First-principles data

crystal  space group  system  experiment  method  remark  result
Ge2SbAsS5  P3m1, trigonal  -  -  rev-vdW-DF2  -  hole effective mass (harmonic mean over directions) 1.124 m_e
AgPO3  R3m, rhombohedral  -  -  DFT-LDA  -  hole effective mass (harmonic mean over directions) 2.541 m_e
cubic SrF2  -  (110) biaxial strain, ε = -1.6%  -  GGA-PBE  -  hole effective mass (harmonic mean over directions) 2.172 m_e
Zn7S4Se3  R3m, rhombohedral  -  -  optB88-vdW  -  hole effective mass (harmonic mean over directions) 0.367 m_e; polycrystalline shear modulus in the Voigt-Reuss-Hill approximation 27.91 GPa; Hill Young's modulus EH 73.34 GPa; elastic stiffness coefficient c11 106.8 GPa; elastic stiffness coefficient c12 45.89 GPa
Ba2PbGeF12  C2/m  -3% uniaxial strain along [010]  -  PW91  -  hole effective mass (harmonic mean over directions) 3.685 m_e; strain energy 2.118 meV atom⁻¹; uniaxial stress (+ tensile, − compressive) -1.329 GPa
YSc2InN4  R3m, rhombohedral  (0001) biaxial strain, ε∥ = +1.5%, ε⊥ = 0  -  r²SCAN  doubtful  hole effective mass (harmonic mean over directions) 0.580 m_e
BaAl2SnO6  I-42m, tetragonal  -  -  GGA-PBEsol  -  hole effective mass (harmonic mean over directions) 0.969 m_e
Pb2ZrTiO6  Amm2  -  -  PBE+U  -  hole effective mass (harmonic mean over directions) 0.579 m_e
Zr2HfTiO8  Immm, orthorhombic  (001) biaxial strain, ε = -1.6%  -  GGA-PBEsol  -  hole effective mass (harmonic mean over directions) 2.016 m_e; strain energy 12.50 meV atom⁻¹; average in-plane normal stress (+ tensile, − compressive) -10.35 GPa
MgZn4Se3Te2  R3m  -  -  GGA-PBEsol  -  hole effective mass (harmonic mean over directions) 0.308 m_e
PbSi2N4  Imma, orthorhombic  -  -  GLLB-SC  -  hole effective mass (harmonic mean over directions) 0.639 m_e
Ga3AlN4  Amm2, orthorhombic  uniaxial [010] strain of +2%  -  r²SCAN  -  hole effective mass (harmonic mean over directions) 0.467 m_e; strain energy 4.016 meV atom⁻¹; uniaxial stress (+ tensile, − compressive) 5.758 GPa
GeSi5N8  Pm, monoclinic  uniaxial [010] strain of +2%  -  GFN1-xTB (tight binding)  -  hole effective mass (harmonic mean over directions) 1.801 m_e; strain energy 4.356 meV atom⁻¹; uniaxial stress (+ tensile, − compressive) 6.038 GPa
weberite-type Y3TaO7  C2221, orthorhombic  -  -  GGA-PBEsol  -  hole effective mass (harmonic mean over directions) 1.820 m_e
MgSnO3  R32, rhombohedral  5 GPa  -  GGA-PBEsol  -  hole effective mass (harmonic mean over directions) 2.034 m_e
SnSiSe2F2  Pmn21, orthorhombic  -  -  GLLB-SC  -  hole effective mass (harmonic mean over directions) 1.213 m_e
Mg2ZrTiO6  P4/mmm, tetragonal  -  -  r²SCAN  doubtful  hole effective mass (harmonic mean over directions) 1.609 m_e
Cd2ZnS2Se  Imm2, orthorhombic  uniaxial [100] strain of +2%  -  GGA-PBEsol  -  hole effective mass (harmonic mean over directions) 0.276 m_e; strain energy 1.522 meV atom⁻¹; uniaxial stress (+ tensile, − compressive) 1.122 GPa
cubic BaTiO3  Pm-3m  -4.5% biaxial strain in the (110) plane  -  GGA-PBE  doubtful  hole effective mass (harmonic mean over directions) 0.560 m_e
Bi3TaO7  P-1, triclinic  -  -  GGA-PBE  -  hole effective mass (harmonic mean over directions) 0.982 m_e
SnO2  C2, monoclinic  (001) biaxial strain, ε = +2%  -  GGA-PBEsol  doubtful  hole effective mass (harmonic mean over directions) 6.438 m_e
HfZrGe2O8  C2/m, monoclinic  -  -  r²SCAN+D3(BJ)  doubtful  hole effective mass (harmonic mean over directions) 1.295 m_e
α-quartz GeO2  P3221  -  -  GGA-PBEsol  doubtful  hole effective mass (harmonic mean over directions) 4.244 m_e
K2SeBr6  Fm-3m  -1% uniaxial strain along [111]  -  GGA-PBE  doubtful  hole effective mass (harmonic mean over directions) 1.147 m_e
thortveitite-type Ca2As2O7  C2/m, monoclinic  -  -  GGA-PBE  doubtful  hole effective mass (harmonic mean over directions) 2.982 m_e
Ag5NS4Cl2  Amm2, orthorhombic  -  -  GGA-PBE  doubtful  hole effective mass (harmonic mean over directions) 1.391 m_e
open-framework Si (Si24)  -  uniaxial [010] strain of -1.2%  unstrained Si (Fd-3m): hole mass 0.537 m_e  SCC-DFTB (tight binding)  -  hole effective mass (harmonic mean over directions) 0.385 m_e; strain energy 1.801 meV atom⁻¹; uniaxial stress (+ tensile, − compressive) -2.187 GPa
CdZnC4N4S4  I-4, tetragonal  uniaxial [001] strain of +2.4%  -  GGA-PBEsol  -  hole effective mass (harmonic mean over directions) 4.629 m_e; strain energy -0.078 meV atom⁻¹; uniaxial stress (+ tensile, − compressive) 0.048 GPa
GeSe2  Ibam, orthorhombic  -  -  r²SCAN+D3(BJ)  doubtful  hole effective mass (harmonic mean over directions) 1.429 m_e
Ge4STeSe2  Pm, monoclinic  (001) biaxial strain, ε∥ = -1.5%, ε⊥ = 0  -  rVV10  -  hole effective mass (harmonic mean over directions) 0.863 m_e; strain energy 3.421 meV atom⁻¹; average in-plane normal stress (+ tensile, − compressive) -1.472 GPa
HfZr3O8  P-4m2, tetragonal  -  -  AM05  doubtful  hole effective mass (harmonic mean over directions) 1.628 m_e
Cd2Zn8S8TeSe  Pm  +1.5% uniaxial strain along [100], other dimensions held  -  GGA-PBEsol  -  hole effective mass (harmonic mean over directions) 0.306 m_e; strain energy 1.295 meV atom⁻¹; uniaxial stress (+ tensile, − compressive) 1.548 GPa